PBE0-D3(BJ) predicts that the gas-phase reaction PbH → Pb + H (remark: spin-orbit coupling is treated only roughly) has a Pb-H internuclear distance to the outgoing ligand in the undissociated reactant of 1.845 Å, a total bond order to the leaving ligand (Wiberg-Mayer analysis) of 0.98, a relaxed force constant of the breaking bond of 153 N/m, a total Bader charge of the departing ligand in the reactant complex of -0.38 e and an electronic dissociation energy to frozen fragments of 237 kJ mol⁻¹.

PBE0-D3(BJ) gives the gas-phase reaction PbH4 → PbH3 + H a Pb-H internuclear distance to the outgoing ligand in the undissociated reactant of 1.747 Å, a total bond order to the leaving ligand (Wiberg-Mayer analysis) of 0.95, a relaxed force constant of the breaking bond of 202 N/m, a total Bader charge of the departing ligand in the reactant complex of -0.24 e and an electronic dissociation energy to frozen fragments of 288 kJ mol⁻¹.